- cubic Co₃Ni [Pm3̄m]: EAM (force field) lowest q = 0 optical phonon frequency ν_opt (minus sign if imaginary) 206.9 cm^-1
- trigonal ordered In₀.₅Ga₀.₅P₀.₂₅Sb₀.₇₅ [P3m1]: PBEsol K_0 51 GPa
- PbCO2Cl [C2/m], -2% biaxial strain in the (010) plane: vdW-DF-C09 atomic volume 15.6 Å3/atom
- tetragonal Al₂GaP₂Sb [I4̄m2]: PBEsol (remark: doubtful) static relative permittivity 13.0
- orthorhombic Sc₄Se₃SCl₄ [Fmm2]: LC-ωPBE (remark: doubtful: it includes the strain energy of another functional's geometry) excess enthalpy over a mechanical mixture of Pmmn ScSCl and Pmmn ScSeCl 3.844 meV per atom
- tetragonal ordered Cs₀.₅Rb₀.₅HgBi [P4mm]: r2SCAN crystallographic density D_x 7.317 g/cm^3, mean nearest-neighbor separation 3.317 Å, unit cell dimension a 5.253 Å, c lattice constant 8.533 Å, average of the 4 shortest interatomic distances from the Hg site 3.089 Å
- orthorhombic ordered Hf₀.₇₅Zr₀.₂₅C [Pmmm]: PBEsol atomic volume 12.3 Å3/atom
- 1T-HfS2 [P-3m1], +2% uniaxial strain along [1-100]: r2SCAN+rVV10 atomic volume 22.5 Å3/atom